First-principles data

RuNi3GeSi3 (space group Pm) by PBE -> mean distance from the Ru site to its 10 nearest neighbours 2.590 Å
RuPt3SiGe3 (space group Pm, monoclinic) by PBEsol -> mean distance from the Ru site to its 10 nearest neighbours 2.674 Å
Ni2RuPtSi4 (space group Pm, monoclinic) by PBEsol -> mean distance from the Ru site to its 10 nearest neighbours 2.565 Å
RuPt2NiSi4 (space group Pm) by r²SCAN -> mean distance from the Ru site to its 10 nearest neighbours 2.594 Å